Simulation summary

When TaRh₅ [#65] is calculated with DFT (r2SCAN), the N(E) within ~0.2 eV of E_F is 0.746 states/eV per atom.
We ran DFT (PBEsol) on La6MnZnN2 [I4/mmm] and found that its N(E) within ~0.2 eV of E_F is 0.975 states/eV per atom, its spin polarisation in the vicinity of the Fermi level is -8.12 % and its maximum local spin moment is 3.746 μ_B.
When Co₂CuAl₃ [#65] is calculated with mBEEF, the N(E) within ~0.2 eV of E_F is 0.548 states/eV per atom.
We ran DFT-LDA on NbMo₅Pt₂ [#115] and found that its N(E) within ~0.2 eV of E_F is 1.140 states/eV per atom.
We ran DFT (PBEsol) on Ca₂Pd₄SiGeBi₂ [#38] and found that its N(E) within ~0.2 eV of E_F is 0.481 states/eV per atom.
When TaWSe₃S [#6] is calculated with HSE06+D3(BJ), the N(E) within ~0.2 eV of E_F is 0.329 states/eV per atom, the shear modulus (VRH average) is 52.10 GPa, the E_VRH is 124.7 GPa and the ν (Hill average) is 0.197.
When K₂ZrRuO₆ [#225] is calculated with DFT (PBEsol), the N(E) within ~0.2 eV of E_F is 0.483 states/eV per atom, the shear modulus (VRH average) is 100.0 GPa, the E_VRH is 251.0 GPa, the elastic stiffness coefficient c11 is 372.2 GPa, the elastic stiffness coefficient c12 is 69.49 GPa and the elastic stiffness coefficient c44 is 75.39 GPa.
We ran HSEsol on Ti₄N₃ [#65] (uniaxial [010] strain of -0.75%) and found that its N(E) within ~0.2 eV of E_F is 0.379 states/eV per atom, its total energy per atom referenced to zero strain is 0.680 meV atom⁻¹ and its σ (uniaxial, tension positive) is -2.535 GPa.